Relaxed structures from a DFT study of a Si vacancy near the interface of HfO2/SiO2 on Si0.75Ge0.25(001) strained to Si

They can include metastable forms and reference structures, such as a clean host or a free molecule. Learned potentials proposed many of the starting structures, and made any amorphous part.

A periodic cell (Ge22H4Hf33O130Si99, charge -1, net moment 1 μB), relaxed in r2SCAN:
288
Lattice="10.8885 0 0 0 10.8885 0 1.0626 -0.3853 38.1647" pbc="T T T"
O 2.819 2.743 0.052
O 8.286 8.114 0.1
Si 4.024 3.839 0.224
Si 9.451 9.249 0.202
Si 1.572 1.726 0.32
Si 1.971 7.034 0.295
Si 4.042 9.363 0.275
Si 7.18 6.961 0.394
Si 7.475 1.776 0.485
Si 9.113 3.542 0.478
Ge 2.797 0.03 1.532
Si 0.213 8.11 1.495
Si 8.48 0.023 1.633
Si 5.646 2.744 1.601
Si 3.037 5.478 1.636
Ge 5.559 8.152 1.623
Ge 8.272 5.363 1.718
Ge 10.927 2.725 1.754
Si 4.262 1.348 2.931
Ge 1.522 4.18 2.994
Si 9.772 6.759 2.952
Si 1.488 9.494 2.962
Ge 6.987 9.583 2.967
Si 6.885 4.063 3.122
Si 4.306 6.776 3.104
Si 9.734 1.266 3.167
Ge 8.366 8.124 4.342
Si 5.575 0.01 4.365
Ge 2.897 2.703 4.351
Si 8.308 2.683 4.418
Si 0.158 5.473 4.425
Si 2.876 8.168 4.359
Si 5.618 5.436 4.505
Si 0.222 10.811 4.46
Si 6.937 1.336 5.744
Si 1.525 6.819 5.739
Si 1.552 1.333 5.794
Si 4.225 4.07 5.777
Si 9.688 4.065 5.776
Si 7.004 6.794 5.817
Si 4.246 9.517 5.759
Si 9.705 9.483 5.764
Ge 8.311 -0.04 7.122
Ge 5.568 2.676 7.142
Si 11.056 2.695 7.144
Ge 2.86 5.444 7.141
Si 2.921 0.003 7.161
Si 8.363 5.439 7.175
Ge 11.032 8.11 7.16
Si 5.612 8.158 7.152
Si 9.696 1.325 8.504
Si 1.502 4.067 8.53
Ge 6.94 4.086 8.539
Si 4.255 6.792 8.525
Ge 1.528 9.524 8.543
Si 4.245 1.324 8.586
Si 9.691 6.769 8.598
Si 6.965 9.491 8.55
Si 5.643 -0.028 9.927
Si 10.984 -0.049 9.904
Si 2.889 2.747 9.892
Ge 8.326 2.659 9.914
Si 5.546 5.441 9.924
Si 11.069 5.411 9.937
Si 8.312 8.142 9.939
Ge 2.917 8.137 9.969
Si 1.503 1.335 11.13
Si 9.65 4.095 11.24
Si 6.96 6.74 11.25
Si 4.341 9.504 11.318
Si 6.946 1.32 11.355
Si 4.237 4.07 11.351
Si 1.52 6.769 11.352
Si 9.643 9.507 11.364
Ge 2.921 0.073 12.527
Ge 10.97 2.603 12.503
Si 5.7 2.784 12.69
Ge 8.096 5.209 12.661
Ge 5.68 8.095 12.741
Si 11.005 8.105 12.704
Si 8.285 -0.012 12.785
Si 2.906 5.466 12.753
Ge 1.384 4.037 13.908
Si 1.554 9.559 13.875
Si 4.279 1.388 14.033
Si 9.553 6.719 13.971
Si 9.556 1.474 14.091
Si 4.351 6.712 14.209
Ge 6.999 9.507 14.319
Si 10.447 4.936 15.146
Si 2.585 2.52 15.214
Si 0.443 0.229 15.296
Si 8.515 3.399 15.301
Si 3.243 8.687 15.314
Si 4.999 10.411 15.336
O 7.068 4.257 15.39
Si 6.074 5.563 15.57
Si 8.247 7.826 15.6
O 1.542 1.365 15.734
O 7.027 6.811 15.98
H 11.089 5.346 16.405
O 3.032 3.321 16.57
O 8.358 2.483 16.678
O 11.167 10.274 16.715
H 5.231 -0.087 16.761
O 2.457 8.639 16.802
O 5.198 5.3 16.922
O 8.946 8.071 17.092
Si 1.276 9.381 17.649
Si 2.624 3.387 18.125
Si 7.984 2.768 18.215
O 6.544 3.507 18.307
O 1.13 4.03 18.321
O 10.053 5.952 18.291
Si 5.365 4.611 18.352
Si 9.796 7.547 18.369
O 11.228 8.292 18.404
O 2.687 1.897 18.726
O 9.323 3.511 18.803
O 3.87 4.173 18.834
O 1.991 10.262 18.815
Si 10.586 4.552 18.913
O 7.678 1.417 19.036
O 5.937 5.618 19.496
Si 2.074 0.75 19.653
O 9 7.821 19.802
O 0.564 1.256 20.027
O 6.702 10.087 20.126
Si 7.583 0.554 20.386
O 10.834 4.802 20.483
O 9.147 0.222 20.726
O 2.93 0.581 21.016
Si 6.406 5.198 20.987
Si 10.433 1.03 21.231
O 7.853 4.545 21.261
Si 9.205 8.017 21.397
Hf 6.027 8.803 21.436
O 5.31 4.157 21.62
O 7.049 1.272 21.733
O 6.403 6.668 21.702
O 3.279 5.765 21.828
O 10.376 8.964 21.799
Hf 9.735 4.473 22.011
O 10.081 2.422 22.07
O 4.184 8.237 22.068
O 9.327 6.598 22.242
O 7.861 8.592 22.228
O 2.853 3.155 22.321
O 1.581 7.709 22.313
Si 3.903 4.366 22.352
O 11.14 0.3 22.5
Si 3.042 7.19 22.536
O 5.439 10.273 22.706
Hf 3.139 1.042 22.919
O 11.31 4.832 23.334
Hf 0.728 9.241 23.296
O 2.624 9.963 23.448
Hf 7.6 6.648 23.503
Hf 6.596 0.874 23.632
O 4.902 1.948 23.712
O 1.618 1.832 23.92
O 3.859 4.594 24.014
O 6.491 5.011 23.987
Hf 10.463 1.549 24.116
O 8.43 1.99 24.137
O 8.88 4.878 24.122
O 3.369 7.203 24.212
O 5.903 7.617 24.234
Hf 1.865 3.842 24.345
Hf 4.476 9.201 24.27
O 11.491 7.833 24.829
Hf 10.45 6.044 24.906
O 10.652 10.606 24.887
O 8.755 7.464 24.959
O 6.247 10.17 25.017
Hf 5.058 5.923 25.148
O 3.735 0.341 25.224
Hf 7.522 3.608 25.17
O 11.009 3.078 25.424
O 1.397 5.486 25.649
O 6.594 1.684 25.668
Hf 4.555 2.197 25.854
O 2.735 3.018 26.069
O 5.606 4.011 26.096
Hf 2.185 7.324 26.173
O 3.739 8.782 26.181
O 6.719 6.273 26.489
O 3.782 6.025 26.672
O 8.621 9.769 26.677
O 9.8 5.994 26.777
Hf 6.841 -0.236 26.883
Hf 8.312 7.588 26.947
Hf 10.541 10.419 26.942
O 1.47 0.775 27.002
O 1.301 9.122 27.028
O 8.012 3.756 27.064
Hf 3.041 10.479 27.058
O 9.935 1.449 27.185
Hf 0.953 2.714 27.316
O 4.711 0.905 27.501
O 6.498 8.835 27.701
Hf 6.523 4.914 28.05
O 1.973 6.913 28.235
O 9.987 7.945 28.181
O 7.275 1.136 28.327
O 10.4 3.909 28.359
Hf 8.889 2.49 28.529
O 2.245 3.796 28.478
O 4.912 3.683 28.622
Hf 3.398 5.469 28.654
O 8.034 6.169 28.713
Hf 9.964 5.848 28.912
O 5.238 6.396 29.004
O 2.786 9.726 29.026
O 10.633 10.333 29.024
Hf 0.848 8.507 29.135
Hf 5.606 1.879 29.349
O 0.928 1.864 29.496
Hf 5.766 8.338 29.532
O 7.306 3.459 29.554
O 5.423 10.497 29.818
O 3.732 1.51 30.037
O 11.084 6.927 30.267
O 9.283 1.873 30.424
Hf 2.36 2.967 30.351
O 2.913 5.108 30.537
O 7.383 8.202 30.505
Hf 10.904 0.484 30.736
Hf 3.621 10.369 30.677
O 9.538 4.661 30.885
O 4.411 8.474 31.039
O 0.913 9.354 31.042
O 5.849 2.499 31.386
Hf 7.93 3.233 31.546
O 1.949 0.848 31.743
O 1.051 3.68 31.801
Si 10.572 4.494 32.107
Si 7.708 8.391 32.077
O 3.496 3.368 32.221
O 7.064 4.919 32.206
O 9.167 7.826 32.338
Hf 11.16 7.86 32.297
O 9.879 0.083 32.422
O 2.387 7.204 32.406
O 7.46 9.938 32.448
Hf 2.509 5.174 32.609
Si 4.829 2.59 32.661
O 7.8 1.689 32.768
O 11.229 5.803 32.775
O 3.204 9.826 32.85
O 6.496 7.578 32.89
O 4.259 1.1 33.016
Si 8.404 0.231 33.065
Si 2.743 0.465 33.136
O 4.716 5.933 33.077
Hf 4.046 7.941 33.111
O 9.742 3.573 33.196
Si 6.365 5.925 33.224
O 5.431 3.307 33.995
O 11.177 8.715 34.082
O 1.907 0.767 34.444
O 2.436 5.172 34.566
O 7.171 5.82 34.635
O 8.25 0.043 34.684
Si 9.961 3.415 34.864
O 3.407 7.582 34.962
O 11.491 2.869 35.186
O 8.767 2.483 35.39
O 9.62 4.895 35.398
O 9.242 7.448 35.373
O 3.47 2.522 35.455
Si 5.097 2.777 35.523
Si 10.738 8.12 35.513
O 6.174 1.54 35.639
Si 1.937 1.945 35.573
Si 8.47 6.041 35.602
Si 2.426 6.421 35.593
Si 7.787 1.215 35.699
O 11.804 6.952 35.849
O 5.426 3.764 36.776
O 10.796 9.183 36.765
O 1.835 1.247 37.025
O 2.818 5.836 37.056
O 7.845 5.959 37.093
O 8.105 0.743 37.196
H 5.755 9.547 37.228
H 10.665 3.578 37.316
O 3.988 7.881 37.958

A periodic cell (Ge22H4Hf33O130Si99), relaxed in r2SCAN:
288
Lattice="10.8885 0 0 0 10.8885 0 1.0626 -0.3853 38.1647" pbc="T T T"
O 2.826 2.771 0.075
O 8.291 8.137 0.122
Si 4.035 3.864 0.217
Si 9.46 9.269 0.194
Si 1.579 1.751 0.321
Si 1.981 7.056 0.288
Si 4.048 9.39 0.266
Si 7.186 6.98 0.391
Si 7.488 1.8 0.48
Si 9.124 3.57 0.474
Ge 2.808 0.057 1.53
Si 0.224 8.135 1.489
Si 8.497 0.05 1.628
Si 5.661 2.773 1.597
Si 3.054 5.507 1.632
Ge 5.566 8.18 1.614
Ge 8.279 5.385 1.721
Ge 10.935 2.755 1.753
Si 4.276 1.378 2.921
Si 9.781 6.785 2.942
Ge 1.535 4.214 2.983
Si 1.497 9.523 2.956
Ge 6.996 9.613 2.954
Si 6.893 4.089 3.128
Si 4.315 6.81 3.1
Si 9.745 1.296 3.165
Ge 2.91 2.736 4.336
Ge 8.374 8.151 4.326
Si 5.589 0.044 4.354
Si 8.322 2.712 4.421
Si 0.171 5.508 4.415
Si 2.886 8.202 4.356
Si 0.235 -0.045 4.455
Si 5.626 5.474 4.505
Si 6.947 1.363 5.743
Si 1.528 6.858 5.733
Si 9.712 9.51 5.746
Si 4.257 9.559 5.747
Si 1.571 1.369 5.782
Si 4.227 4.105 5.768
Si 9.71 4.1 5.767
Si 7.016 6.832 5.814
Ge 8.326 -0.022 7.111
Ge 5.576 2.714 7.127
Si 11.082 2.732 7.133
Ge 2.856 5.48 7.132
Si 5.622 8.206 7.14
Si 2.937 0.044 7.154
Si 8.387 5.476 7.164
Ge 11.041 8.157 7.154
Si 9.733 1.339 8.468
Si 1.51 4.105 8.539
Ge 6.967 4.113 8.514
Si 4.249 6.845 8.492
Ge 1.535 9.576 8.536
Si 4.256 1.373 8.579
Si 9.702 6.813 8.591
Si 6.972 9.528 8.553
Si 5.649 0.023 9.92
Si 11.012 0.009 9.916
Ge 8.35 2.645 9.862
Si 2.906 2.789 9.9
Si 5.561 5.492 9.853
Si 11.076 5.466 9.942
Si 8.334 8.187 9.945
Ge 2.91 8.179 9.952
Si 1.511 1.409 11.166
Si 9.661 4.071 11.191
Si 6.907 6.805 11.219
Si 4.284 4.153 11.303
Si 4.328 9.562 11.283
Si 6.996 1.335 11.354
Si 1.535 6.811 11.362
Si 9.655 9.567 11.367
Ge 2.963 0.143 12.527
Ge 8.053 5.193 12.525
Ge 10.994 2.7 12.557
Si 5.836 2.935 12.61
Si 2.998 5.546 12.734
Si 10.978 8.133 12.691
Ge 5.642 8.16 12.712
Si 8.299 0.001 12.847
Ge 1.517 4.121 13.887
Si 1.554 9.608 13.865
Si 4.395 1.477 14.023
Si 9.48 6.706 13.963
Si 9.574 1.538 14.113
Si 4.403 6.796 14.246
Ge 6.969 9.453 14.346
Si 2.666 2.556 15.183
Si 10.833 5.282 15.191
Si 0.458 0.296 15.271
Si 3.226 8.768 15.338
O 7.21 4.381 15.353
Si 5.021 10.471 15.351
Si 8.479 3.291 15.462
Si 6.334 5.795 15.579
Si 8.01 7.588 15.604
O 1.615 1.39 15.657
O 9.798 4.176 15.878
H 0.678 6.038 16.233
O 3.104 3.325 16.547
O 8.086 2.309 16.699
O 11.124 10.362 16.68
H 5.279 -0.025 16.768
O 2.4 8.712 16.796
O 5.492 5.605 16.973
O 8.692 7.832 17.115
Si 1.189 9.436 17.635
Si 2.646 3.429 18.093
Si 7.871 2.728 18.248
O 1.112 4.001 18.212
O 10.073 5.892 18.219
O 6.491 3.571 18.293
Si 5.4 4.754 18.34
Si 9.708 7.462 18.342
O 11.076 8.329 18.271
O 9.275 3.438 18.702
O 3.863 4.343 18.699
O 2.74 1.964 18.761
Si 10.552 4.469 18.837
O 1.889 10.325 18.8
O 7.507 1.438 19.119
O 5.945 5.675 19.551
Si 2.076 0.803 19.662
O 8.98 7.722 19.802
O 0.59 1.352 20.057
O 6.716 10.032 20.153
Si 7.58 0.507 20.422
O 10.791 4.691 20.411
O 9.179 0.237 20.612
O 2.938 0.565 21.007
Si 6.416 5.186 21.024
Si 10.428 1.039 21.221
O 7.861 4.516 21.244
Si 9.21 7.976 21.395
Hf 6.031 8.774 21.487
O 5.313 4.132 21.616
O 10.393 8.929 21.739
O 7.114 1.183 21.807
O 3.281 5.734 21.833
O 6.418 6.644 21.755
Hf 9.747 4.456 22.003
O 10.048 2.404 22.088
O 4.178 8.206 22.051
O 7.887 8.565 22.244
O 2.87 3.123 22.322
O 9.34 6.566 22.251
O 1.578 7.676 22.309
Si 3.911 4.341 22.363
O 11.097 0.27 22.485
Si 3.041 7.163 22.537
O 5.418 10.255 22.736
Hf 3.158 1.012 22.925
O 11.317 4.805 23.32
Hf 0.718 9.213 23.277
O 2.61 9.937 23.439
Hf 7.613 6.629 23.538
Hf 6.601 0.832 23.693
O 4.914 1.927 23.732
O 1.617 1.796 23.901
O 3.862 4.57 24.021
O 6.496 4.989 23.993
Hf 10.458 1.52 24.12
O 8.885 4.857 24.132
O 8.431 1.963 24.176
O 3.371 7.184 24.212
O 5.904 7.603 24.239
Hf 1.865 3.808 24.342
Hf 4.461 9.178 24.294
O 11.496 7.808 24.819
Hf 10.458 6.017 24.912
O 10.651 10.576 24.885
O 8.773 7.454 24.974
O 6.242 10.134 25.051
O 3.734 0.31 25.222
Hf 7.524 3.587 25.182
Hf 5.059 5.901 25.153
O 11.017 3.053 25.419
O 1.404 5.458 25.642
O 6.594 1.655 25.702
Hf 4.555 2.177 25.868
O 2.733 2.99 26.067
O 5.605 3.988 26.101
Hf 2.18 7.3 26.176
O 3.733 8.755 26.196
O 6.727 6.248 26.486
O 3.782 6.006 26.676
O 8.618 9.755 26.692
O 9.813 5.974 26.784
Hf 6.835 -0.263 26.918
Hf 10.539 10.402 26.945
O 1.468 0.756 27.004
Hf 8.316 7.571 26.961
O 1.295 9.1 27.03
O 8.014 3.737 27.074
Hf 3.035 10.458 27.066
O 9.937 1.433 27.189
Hf 0.952 2.695 27.32
O 4.703 0.88 27.511
O 6.506 8.798 27.715
Hf 6.525 4.896 28.058
O 1.964 6.887 28.235
O 9.985 7.926 28.191
O 7.277 1.114 28.351
O 10.404 3.889 28.366
Hf 8.891 2.471 28.538
O 2.251 3.772 28.481
O 4.914 3.659 28.625
Hf 3.395 5.449 28.657
O 8.037 6.151 28.716
Hf 9.969 5.829 28.918
O 5.239 6.371 29.011
O 2.78 9.705 29.029
O 10.633 10.316 29.029
Hf 0.847 8.491 29.138
Hf 5.605 1.864 29.359
O 0.932 1.844 29.502
Hf 5.77 8.312 29.546
O 7.309 3.445 29.561
O 5.418 10.468 29.816
O 3.736 1.49 30.052
O 11.084 6.913 30.276
O 9.287 1.86 30.434
Hf 2.361 2.948 30.358
O 2.91 5.093 30.541
O 7.388 8.186 30.519
Hf 10.905 0.468 30.742
Hf 3.617 10.347 30.679
O 9.541 4.648 30.891
O 4.408 8.453 31.047
O 0.92 9.341 31.046
O 5.854 2.484 31.394
Hf 7.933 3.221 31.551
O 1.951 0.837 31.754
O 1.054 3.666 31.809
Si 10.577 4.483 32.111
Si 7.712 8.381 32.09
O 3.501 3.357 32.227
O 7.07 4.908 32.217
Hf 11.164 7.847 32.297
O 9.882 0.069 32.432
O 2.39 7.192 32.415
O 9.171 7.816 32.357
O 7.462 9.928 32.463
Hf 2.513 5.163 32.614
Si 4.833 2.58 32.666
O 7.805 1.682 32.782
O 11.232 5.791 32.782
O 6.497 7.568 32.901
O 3.211 9.817 32.857
O 4.263 1.095 33.038
Si 8.408 0.222 33.074
Si 2.749 0.455 33.144
O 4.718 5.921 33.088
Hf 4.051 7.93 33.114
O 9.746 3.566 33.204
Si 6.368 5.915 33.231
O 5.437 3.303 33.998
O 11.191 8.706 34.085
O 1.917 0.763 34.456
O 2.433 5.166 34.576
O 7.176 5.814 34.645
O 8.256 0.04 34.697
Si 9.965 3.414 34.867
O 3.41 7.58 34.971
O 11.494 2.867 35.199
O 8.774 2.485 35.406
O 9.627 4.893 35.408
O 9.249 7.449 35.385
O 3.476 2.525 35.472
Si 5.103 2.78 35.523
Si 10.747 8.118 35.513
Si 1.943 1.947 35.574
Si 8.478 6.04 35.602
Si 2.429 6.42 35.594
Si 7.792 1.217 35.702
O 6.179 1.544 35.656
O 11.81 6.955 35.873
O 5.434 3.775 36.775
O 10.8 9.193 36.762
O 1.842 1.259 37.037
O 2.831 5.844 37.064
O 7.857 5.967 37.101
O 8.108 0.751 37.207
H 5.762 9.578 37.223
H 10.687 3.623 37.323
O 3.992 7.91 37.96

A periodic cell (Ge22H4Hf33O130Si99, charge -2), relaxed in r2SCAN:
288
Lattice="10.8885 0 0 0 10.8885 0 1.0626 -0.3853 38.1647" pbc="T T T"
O 2.824 2.767 0.039
O 8.294 8.137 0.085
Si 4.032 3.86 0.227
Si 9.46 9.27 0.204
Si 1.582 1.748 0.33
Si 1.981 7.056 0.305
Si 4.048 9.384 0.279
Si 7.19 6.985 0.4
Si 7.484 1.796 0.495
Si 9.122 3.565 0.482
Ge 2.809 0.054 1.539
Si 0.223 8.136 1.502
Si 8.493 0.045 1.641
Si 5.654 2.767 1.604
Si 3.051 5.502 1.643
Ge 5.57 8.179 1.627
Ge 8.287 5.391 1.722
Ge 0.051 2.755 1.76
Si 4.271 1.374 2.941
Ge 1.536 4.208 3.005
Si 9.785 6.788 2.963
Si 1.498 9.523 2.971
Ge 6.998 9.608 2.977
Si 6.896 4.091 3.122
Si 4.319 6.804 3.112
Si 9.745 1.296 3.175
Si 5.588 0.041 4.377
Ge 2.91 2.731 4.365
Si 8.318 2.716 4.425
Si 0.176 5.508 4.438
Si 2.889 8.198 4.368
Ge 8.377 8.151 4.355
Si 0.233 -0.045 4.469
Si 5.634 5.464 4.511
Si 1.559 1.366 5.81
Si 6.946 1.373 5.755
Si 4.24 4.103 5.785
Si 9.702 4.099 5.782
Si 7.016 6.818 5.831
Si 1.54 6.857 5.757
Si 4.258 9.546 5.772
Si 9.712 9.522 5.773
Ge 8.32 0 7.133
Si 2.936 0.041 7.173
Ge 5.582 2.717 7.158
Si 11.065 2.735 7.16
Ge 2.879 5.477 7.154
Si 8.385 5.47 7.191
Si 5.626 8.185 7.164
Ge 11.04 8.155 7.171
Si 9.695 1.374 8.522
Si 1.517 4.106 8.546
Si 4.284 6.81 8.548
Si 4.253 1.368 8.602
Ge 6.972 4.112 8.562
Si 9.705 6.814 8.614
Si 6.972 9.527 8.557
Ge 1.534 9.572 8.556
Si 5.663 0.02 9.931
Si 10.993 0.017 9.918
Si 2.913 2.806 9.916
Ge 8.322 2.672 9.97
Si 5.592 5.465 9.953
Si 11.083 5.452 9.951
Ge 2.92 8.162 9.959
Si 8.32 8.191 9.953
Si 1.497 1.413 11.153
Si 9.636 4.169 11.255
Si 7.001 6.779 11.287
Si 4.325 9.556 11.281
Si 6.898 1.36 11.423
Si 4.33 4.053 11.379
Si 1.544 6.804 11.371
Si 9.648 9.572 11.37
Ge 2.911 0.107 12.511
Ge 10.979 2.72 12.534
Ge 8.112 5.252 12.741
Si 3.014 5.509 12.713
Ge 5.651 8.151 12.7
Si 11.015 8.174 12.695
Si 8.269 0.01 12.83
Si 5.802 2.874 12.842
Ge 1.522 4.108 13.884
Si 9.58 6.795 13.941
Si 1.55 9.617 13.856
Si 4.309 1.379 13.967
Si 9.554 1.549 14.085
Si 4.402 6.774 14.223
Ge 6.961 9.458 14.345
Si 2.643 2.504 15.159
Si 10.854 5.306 15.173
Si 0.428 0.302 15.256
Si 3.219 8.735 15.313
Si 4.983 10.435 15.334
Si 8.465 3.328 15.411
O 7.164 4.362 15.523
Si 6.358 5.814 15.544
Si 8.053 7.6 15.564
O 1.54 1.419 15.721
O 9.781 4.224 15.856
H 0.723 5.975 16.262
O 3.131 3.289 16.519
O 8.141 2.318 16.683
O 11.095 10.347 16.671
H 5.213 -0.038 16.754
O 2.384 8.691 16.792
O 5.516 5.698 16.981
O 8.68 7.842 17.13
Si 1.179 9.432 17.601
Si 2.679 3.432 18.049
Si 7.899 2.753 18.205
O 1.144 4.005 18.213
O 10.091 5.906 18.239
O 6.531 3.615 18.31
Si 5.426 4.792 18.295
Si 9.71 7.475 18.322
O 11.074 8.348 18.305
O 9.302 3.444 18.718
O 3.893 4.35 18.663
O 2.767 1.985 18.773
Si 10.579 4.474 18.807
O 1.886 10.334 18.776
O 7.532 1.47 19.109
Si 2.082 0.809 19.622
O 5.93 5.696 19.556
O 8.982 7.719 19.81
O 0.601 1.364 20.046
O 6.731 10.052 20.146
Si 7.591 0.535 20.397
O 10.816 4.691 20.4
O 9.183 0.245 20.627
O 2.934 0.565 20.988
Si 6.41 5.185 21.005
Si 10.444 1.047 21.204
O 7.861 4.532 21.258
Si 9.212 7.971 21.389
Hf 6.044 8.766 21.443
O 5.317 4.128 21.619
O 7.114 1.202 21.79
O 3.284 5.739 21.833
O 6.406 6.635 21.765
O 10.377 8.937 21.769
Hf 9.76 4.463 21.964
O 10.06 2.406 22.087
O 4.193 8.21 22.074
O 7.878 8.551 22.236
O 2.861 3.132 22.315
O 9.354 6.567 22.264
O 1.588 7.688 22.302
Si 3.913 4.341 22.353
O 11.124 0.281 22.471
Si 3.047 7.166 22.535
O 5.454 10.234 22.717
Hf 3.145 1.017 22.889
O 11.315 4.807 23.316
Hf 0.726 9.224 23.271
O 2.624 9.945 23.433
Hf 7.61 6.613 23.523
Hf 6.605 0.831 23.664
O 4.909 1.911 23.708
O 1.623 1.803 23.901
O 3.865 4.562 24.016
O 6.492 4.976 23.999
Hf 10.463 1.528 24.099
O 8.882 4.856 24.141
O 8.435 1.96 24.172
O 3.368 7.177 24.211
Hf 1.865 3.812 24.333
O 5.906 7.587 24.257
Hf 4.477 9.171 24.272
O 11.498 7.816 24.812
Hf 10.455 6.024 24.894
O 10.656 10.585 24.876
O 8.765 7.454 24.966
O 6.245 10.133 25.039
O 3.739 0.308 25.229
Hf 7.529 3.583 25.177
Hf 5.06 5.895 25.154
O 11.018 3.051 25.414
O 1.399 5.463 25.634
O 6.59 1.655 25.685
Hf 4.55 2.172 25.842
O 2.732 2.997 26.065
O 5.606 3.985 26.112
Hf 2.18 7.303 26.168
O 3.734 8.753 26.184
O 6.725 6.249 26.493
O 3.778 6.004 26.674
O 8.623 9.759 26.683
O 9.816 5.983 26.774
Hf 6.836 -0.254 26.899
Hf 8.317 7.573 26.949
Hf 10.544 10.406 26.934
O 1.474 0.757 27.004
O 1.298 9.103 27.026
O 8.016 3.738 27.072
Hf 3.045 10.458 27.056
O 9.942 1.435 27.189
Hf 0.957 2.697 27.31
O 4.709 0.895 27.508
O 6.507 8.81 27.71
Hf 6.527 4.897 28.056
O 1.966 6.893 28.23
O 9.986 7.932 28.185
O 7.28 1.12 28.34
O 10.407 3.894 28.358
Hf 8.894 2.475 28.533
O 2.25 3.78 28.477
O 4.911 3.681 28.646
Hf 3.4 5.455 28.657
O 8.042 6.151 28.714
Hf 9.974 5.834 28.908
O 5.24 6.385 29.007
O 2.786 9.706 29.028
O 10.637 10.32 29.023
Hf 0.849 8.495 29.133
Hf 5.605 1.869 29.35
O 0.934 1.85 29.5
Hf 5.77 8.324 29.538
O 7.312 3.446 29.558
O 5.422 10.482 29.818
O 3.735 1.496 30.043
O 11.087 6.916 30.267
O 9.291 1.862 30.428
Hf 2.364 2.957 30.353
O 2.905 5.101 30.538
O 7.388 8.193 30.511
Hf 10.908 0.471 30.736
Hf 3.619 10.355 30.678
O 9.546 4.649 30.884
O 4.413 8.463 31.043
O 0.919 9.343 31.042
O 5.854 2.49 31.388
Hf 7.934 3.225 31.549
O 1.953 0.837 31.747
O 1.056 3.666 31.806
Si 10.577 4.483 32.108
Si 7.714 8.382 32.082
O 3.503 3.362 32.22
O 7.07 4.913 32.207
O 9.174 7.815 32.34
Hf 11.168 7.851 32.301
O 9.884 0.074 32.425
O 2.393 7.195 32.411
O 7.469 9.929 32.457
Hf 2.514 5.165 32.617
Si 4.835 2.584 32.664
O 7.805 1.68 32.766
O 11.236 5.793 32.774
O 6.501 7.57 32.894
O 3.21 9.819 32.853
O 4.264 1.094 33.018
Si 8.411 0.225 33.072
Si 2.748 0.458 33.141
O 4.722 5.926 33.08
Hf 4.052 7.933 33.117
O 9.743 3.57 33.198
Si 6.372 5.917 33.23
O 5.439 3.304 33.994
O 11.182 8.715 34.078
O 1.915 0.765 34.449
O 2.443 5.175 34.572
O 7.181 5.816 34.638
O 8.256 0.045 34.691
Si 9.967 3.417 34.869
O 3.412 7.583 34.963
O 11.498 2.869 35.179
O 3.476 2.524 35.446
O 8.769 2.486 35.385
O 9.627 4.899 35.395
O 9.248 7.452 35.365
Si 5.104 2.782 35.528
Si 10.743 8.127 35.515
O 6.18 1.542 35.64
Si 1.945 1.946 35.578
Si 8.478 6.046 35.609
Si 2.431 6.424 35.602
Si 7.792 1.218 35.708
O 11.807 6.955 35.841
O 5.435 3.776 36.77
O 10.807 9.195 36.758
O 1.843 1.257 37.03
O 2.823 5.851 37.065
O 7.856 5.973 37.097
O 8.116 0.755 37.203
H 5.756 9.566 37.226
H 10.666 3.589 37.311
O 3.997 7.9 37.953
